DFT results

* the gas-phase reaction ReF6 + H2O → ReF5(OH) + HF: ωB97M-V//PBE0-D3(BJ) in PySCF (remark: not checked against measurements; spin-orbit coupling is treated only roughly) reaction enthalpy at 298 K 1.2 kJ mol⁻¹
* Q³ α-cristobalite SiO2(101) surface (4.9 SiOH nm⁻²), band of the bend of OH bonded to Hf (2 modes per cell) at the reacting site before the step Hf-O-H* + SiH3(NiPr2) → Hf-O-SiH3* + HNiPr2 (earlier: HfCl4 binds at O-H and loses Cl as HCl, then H2O replaces the grafted group's Cl with OH, releasing HCl (three times)), 1.6 nm² cell: PBEsol (remark: such values missed their lab check in r2SCAN+rVV10; less sure, as it couples to atoms that were held) harmonic band position averaged over modes with intensities as weights 647 cm⁻¹
* W [Im-3m], freestanding 0.73 nm thick membrane with (111) surface orientation, made, 8 atomic layers: r2SCAN (remark: not checked against measurements; magnetic here, unlike the bulk, perhaps spuriously) energy per atom relative to the bulk crystal at 0 K 1.086 eV per atom, (E − E_bulk)/A at 0 K (A the nominal surface area) 3.99 J/m^2
* loss of one Br atom from adsorbed SiBr2I to the surface, forming SiBrI* and Br*, on Si-terminated WSi2(112) in the tetragonal phase: rev-vdW-DF2 (remark: the saddle is mainly another motion than the bond's breaking) r(Si···Br) of the scissile bond in the transition structure 2.46 angstrom, ν‡ (magnitude of the imaginary frequency, fixed slab) 4 cm⁻¹, net charge on the adsorbate at the saddle point (Bader partitioning) -0.40 e, ZPE correction to Ea,fwd -0.02 eV
* clean (111) surface of iridium, Hf atom (in HfI3; bonded to 3 I, and to 3 Ir of the surface) of reacted HfI4 (split into HfI3 (on Ir) and I (on Ir)), coverage 0.98 per nm²: r2SCAN on r2SCAN+rVV10 geometries (remark: other products may be lower) Bader effective charge of hafnium in the ground state 1.79 e, QTAIM charge of Hf in the presence of the core hole, including the hole's charge 1.46 e, Bader electrons gained by the adsorbate upon core-hole creation (overestimates the charge transfer) 1.16
* Mo adatom on porous free-standing graphene lacking one six-atom ring, the 6 dangling-bond edge atoms each capped by one F, where it lands, in a periodic sheet of 72 atoms: r2SCAN+rVV10 work function Φ from the vacuum level on the atom's side 3.76 eV
* rearranged form of amorphous Si3N4 with NH2 and NH, recoil ejection of Si from the surface, kick along the outward normal to the Si atom, which has 4 Si-N bonds to the surface and lies 3.29 Å below the highest atom, 1.16 nm² cell at 0 K, one trajectory after a recoil of 19.35 eV: r2SCAN molecular dynamics (remark: a learned potential made the glass) surface-normal KE of Si (t = 4.81 fs) 15.77 eV, surface-normal KE of Si (t = 10.4 fs) 11.25 eV, surface-normal KE of Si (t = 16.51 fs) 9.92 eV, surface-normal KE of Si (t = 21.97 fs) 8.63 eV, surface-normal KE of Si (t = 29.17 fs) 6.58 eV, surface-normal KE of Si (t = 37.57 fs) 4.55 eV
* reaction Ni(acac)* → Ni* + acac* on Ni/Si-terminated NiSi(111), acac: acetylacetonate: RPBE//rev-vdW-DF2 (remark: the barrier may be far too high, as the path may not begin at the reactant's lowest pose) activation barrier relative to the adsorbed reactant 0.61 eV
* bare monoclinic-phase HfO2 (-111) substrate, O atom (in HO2; bonded to H and O, and to Hf of the surface) of reacted H2O2 (split into HO2 (on Hf) and H (on O)), coverage 0.76 per nm²: r2SCAN on r2SCAN+rVV10 geometries (remark: other products may be lower; less sure, as electrons probably drifted into a level that the hole pulls down) QTAIM charge of O in the presence of the core hole, including the hole's charge -0.52 e, Bader electrons gained by the adsorbate upon core-hole creation (overestimates the charge transfer) 0.40
* single Ag_Al defect in the first atomic layer of IrAl(110) (Al/Ir termination): rev-vdW-DF2 vertical position of Ag above the clean surface's outermost atoms 0.38 angstrom, off-site displacement of Ag 0.38 angstrom, distance between Ag and the closest Ir atom 2.76 angstrom, distance between Ag and the closest Al atom 2.97 angstrom, QTAIM charge of Ag 0.00 e, maximum atomic displacement d_max in the host 0.09 angstrom
* N on O's site in amorphous In-Ga oxide (In:Ga = 2:1), at an O site originally bonded to Ga at 1.85 Å, In at 2.07 Å, In at 2.11 Å: HSE06 (remark: a learned potential made the glass; not checked against measurements, and a related check on crystals missed; one site in one model; may include the glass's own relaxation) trap level Et − Ev (+/-) 1.66 eV
* GaAs [F-43m], under a constant hydrostatic tension of 2 GPa, in shear on (111) along [11-2], other stresses relaxed, stress and strain counted from the hydrostatic state: r2SCAN change in volume when sheared to 1.4% strain 0.0 %, change in volume when sheared to 3.5% strain 0.0 %, change in volume when sheared to 7% strain -0.1 %, change in volume when sheared to 10.5% strain -0.2 %, change in volume when sheared to 14% strain -0.3 %, change in volume when sheared to 17.5% strain -0.4 %
* amorphous La2O3 on amorphous HfO2, Hf atom (bonded to 6 O at 2.02 to 2.35 Å; 5.0 Å into the amorphous HfO2 from the interface) in a stack: r2SCAN ΔSCF on HSE06 geometries (remark: atoms' shifts narrowly missed their lab check; one small model of the interface; the frozen core made Hf's shifts 21% too large in test molecules) Hf 4f CLS vs. mean BE inside a-HfO2 -0.28 eV
* pristine (100) surface of TiN, RuO4 adsorbed on a full inhibitor layer of pivalic acid (bound by tBuCOOH → C5H9O2* + ½ H2; 3.9 per nm²), 1.78 nm² cell: transition-state theory on rev-vdW-DF2//r2SCAN+rVV10 (remark: not checked against measurements; each molecule is taken to wait as the bound ion; its electronic state is in doubt; the adsorbed precursor is ionized, so this holds only at about one per cell; the reference layer relaxed to a lower form; with estimated vibrations) activation energy for molecular desorption from the Arrhenius equation at 250 °C 0.78 eV, log10 k_des (k_des in s⁻¹) for desorption of the intact molecule at 150 °C 6.1, log10 k_des (k_des in s⁻¹) for desorption of the intact molecule at 250 °C 7.9, log10 k_des (k_des in s⁻¹) for desorption of the intact molecule at 350 °C 9.1
* Mo(111) with adsorbed MoO2Br: detailed balance with unit sticking on RPBE//rev-vdW-DF2 (remark: the same calculation in rev-vdW-DF2 missed its lab check on binding energies) base-10 logarithm of the desorption rate constant in s⁻¹ at 200 °C -37.2, base-10 logarithm of the desorption rate constant in s⁻¹ at 300 °C -27.4, base-10 logarithm of the desorption rate constant in s⁻¹ at 400 °C -20.5
* gaseous SnCl3Br, name: bromotrichlorotin: B2GP-PLYP-D3(BJ)//ωB97X-D3(BJ) (remark: not checked against measurements) first vertical ionization energy 11.40 eV, adiabatic ionization potential 10.81 eV, vertical electron affinity (VEA) 1.44 eV, adiabatic electron affinity 2.53 eV, anion vertical electron detachment energy (VEDE) 3.64 eV
* acetic acid adsorbed on clean Pt(111), coverage 0.94 per nm², intact: r2SCAN+rVV10 (remark: this method missed its lab check) electronic adsorption energy ΔE_ads, exothermic negative -0.87 eV
* Al on N's site in a stack of orthorhombic Hf0.5Zr0.5O2 between TiN(111) electrodes with 5.6 more O per nm², in the electrode's outer plane at interface 1, at a site bonded to 6 Ti, 6.3×10¹³ per cm²: LAK (remark: one site in one model; the defect moves or rebonds away from this site; not checked against measurements) formation energy at the electrode's Fermi level (against fcc Al and N2 molecules) 7.50 eV
* fluorinated monoclinic ZrO2(001), with 7.5 bridging F per nm², after adsorbing 1.9 HF per nm², removal of one surface atom as ZrF4(g), 1.07 nm² cell: HSE06//r2SCAN+rVV10 (remark: not checked against measurements; an upper bound) lowest-energy removal cost among the sites examined, any ligands taken off the surface 3.79 eV
* otherwise H-covered Si(001)-2×1 with rebonded SB steps, reaction NH3(g) → NH2* + H* (dissociative adsorption) at two neighbouring rebonded atoms at a step's foot (bare Si and bare Si), 4.73 nm² cell: transition-state theory on r2SCAN+rVV10 (remark: this method missed its lab check on barriers) log10 of the rate coefficient in s⁻¹ for crossing the barrier out of the adsorbed state at 400 °C 11.1, log10 of the rate coefficient in s⁻¹ for crossing the barrier out of the adsorbed state at 600 °C 11.4, log10 of the rate coefficient in s⁻¹ for crossing the barrier out of the adsorbed state at 800 °C 11.7, log10 of the rate coefficient in s⁻¹ for crossing the barrier out of the adsorbed state at 1000 °C 11.9
* rutile TiO2 with 1 La for Ti and 1 Ta for Ti in 16 formula units, lowest arrangement found, stress-free, space group P1, the ideal rutile cell's axes a ≤ b, single domain at 0 K and fixed strain: r2SCAN+rVV10 with PBEsol's Born charges and ε∞ (remark: this method missed its lab check; the rutile cell is partly reconstructed; the rutile cell can't hold a distortion that may lower it; the cell is polar, so this may be a frozen ferroelectric's response; undoped rutile TiO2 comes out much too soft) ⟨εs⟩ 132, zero-frequency relative permittivity along a 102, static dielectric constant along b 109, static permittivity εc 187
* Cl interstitial in amorphous In-Zn-O (In:Zn = 2:1), at a site where it rests at charge -1 as a chloride ion, with Cl bonded to Zn at 2.60 Å, In at 2.62 Å, In at 2.86 Å, Fermi level at the conduction band minimum, against ½Cl2: HISS (remark: a learned potential made the glass; not checked against measurements; one site in one model; includes a lasting rearrangement of the glass) ΔEf (charge -1) -1.52 eV
* amorphous In-Ga-Zn oxide (In:Ga:Zn = 2:1:3), O atom (neighbours Zn at 1.85 Å (which has 3 O), Zn at 1.99 Å (4 O), In at 2.25 Å (6 O); 3.67 Å from the defect) at interstitial H (charge -1; as H on metal; nearest metals In at 1.8 Å, In at 2.5 Å, In at 2.9 Å, In at 3.2 Å and Zn at 3.3 Å): r2SCAN ΔSCF (remark: not checked against measurements; a learned potential made the glass; usually not the lowest form at this charge; without the cell's charged background, about 0.2 eV higher per unit of positive charge) ΔBE(O 1s) relative to the O mean in the defect-free film -0.36 eV
* reaction YH2(OH)(g) → YH2(g) + OH(g): ωB97M-V//ωB97X-D3(BJ) (remark: not checked against measurements) bond cleavage energy at 0 K 5.67 eV